thermal ALD of Al3Sc on Al/Sc-terminated Al3Sc(111) from ScCp2Cl, then AlCl3, then H2, doses: 10 Pa for 2 s then 100 Pa for 10 s then 100 Pa for 10 s, with 5 s purges
functional: a mean-field microkinetic model on r²SCAN+rVV10//rev-vdW-DF2 (worse than guessing on published processes)
remark: this model missed its lab check; the model has no sink for the precursor's carbon, so any that stays limits growth; no growth of Al3Sc, with solid C favoured; that may be false, as this functional puts deposition too far uphill; not yet steady
net number of Al atoms deposited per unit area per cycle at 300 °C: 0.00 atoms/nm²
net number of Sc atoms deposited per unit area per cycle at 300 °C: 0.00 atoms/nm²

RhAl film growth from [Rh(acac)3]–Al(CH$_{3}$)$_{2}$Cl–H$_{2}$ thermal ALD cycles on RhAl(110) terminated by both aluminum and rhodium, doses: 10 Pa for 2 s then 100 Pa for 10 s then 100 Pa for 10 s, with 5 s purges, acac: acetylacetonate
functional: a mean-field microkinetic model on RPBE//rev-vdW-DF2 (worse than guessing on published processes)
remark: this model missed its lab check; the model has no sink for the precursor's carbon, so any that stays limits growth; no growth of RhAl, with solid C favoured; that may be false, as this functional puts deposition too far uphill; not yet steady
net number of Al atoms deposited per unit area per cycle at 200 °C: 0.014 atoms/nm²
net number of Rh atoms deposited per unit area per cycle at 200 °C: 0.00 atoms/nm²

thermal ALD of CuAl2 on Al-terminated θ-CuAl2(001) from Cu(hfac)2, then Al(CH3CH(CH2)CH3)3, doses: 10 Pa for 2 s then 100 Pa for 10 s, with 5 s purges, hfac: hexafluoroacetylacetonate
functional: a mean-field microkinetic model on r²SCAN+rVV10//rev-vdW-DF2 (worse than guessing on published processes)
remark: this model missed its lab check; the precursor already loosens a ligand as it lands; the model has no sink for the precursor's carbon, so any that stays limits growth; saturation is unsure, as dense layers rebuild the surface; no growth of CuAl2, with solid Al2O3 favoured; that may be false, as this functional puts deposition too far uphill; the co-reactant alone keeps depositing its own metal
net number of Al atoms deposited per unit area per cycle at 100 °C: 0.00 atoms/nm²
net number of Cu atoms deposited per unit area per cycle at 100 °C: 0.00 atoms/nm²
net number of Al atoms deposited per unit area per cycle at 200 °C: 0.00 atoms/nm²
net number of Cu atoms deposited per unit area per cycle at 200 °C: 0.00 atoms/nm²
net number of Al atoms deposited per unit area per cycle at 300 °C: 0.00 atoms/nm²
net number of Cu atoms deposited per unit area per cycle at 300 °C: 0.00 atoms/nm²

thermal ALD of RuAl on Al-terminated RuAl(100) from [RuCl2(CO)3]2, then Al(C2H5)3, doses: 10 Pa for 2 s then 100 Pa for 10 s, with 5 s purges
functional: a mean-field microkinetic model on RPBE//rev-vdW-DF2 (worse than guessing on published processes)
remark: this model missed its lab check; growth from the precursor alone may be false; the model has no sink for the precursor's carbon, so any that stays limits growth; self-limited growth, off the film's composition
net number of Al atoms deposited per unit area per cycle at 400 °C: 0.00 atoms/nm²
net number of Ru atoms deposited per unit area per cycle at 400 °C: 2.3 atoms/nm²